Simulation summary

Ba3Sc2Cr2As2O5 (I4/mmm)
functional: DFT (r2SCAN)
magnetic moment: 0.00 μB/atom

La4In2O (I4/mmm, #139), wavelength: 633, thickness: 10
functional: DFT (PBEsol)
smallest eigenvalue of the plasma frequency tensor: 2.36 eV
second-highest principal plasma energy divided by the highest: 0.83
R at 633 nm: 54 %
−ε′/ε″ (633 nm): 0.28
CIE 1976 lightness (L*): 78
colour coordinate a*: -1

LaZnGeH (P3m1)
functional: hybrid DFT (HSE06)
minimum vertical separation between the two lowest conduction bands near the CBM (HSE06, up to 5 eV): 1.30 eV

Y4ZnTe3 (Cmmm, #65)
functional: r2SCAN+rVV10
second-highest principal plasma energy divided by the highest: 0.94
flat-surface solar absorptance: 57 %
visible light transmittance of a film 200 nm thick: 0.00 %
−ε′/ε″ (555 nm): 0.00
R at 555 nm: 28 %
polarization contrast in reflectance at 555 nm: 7 points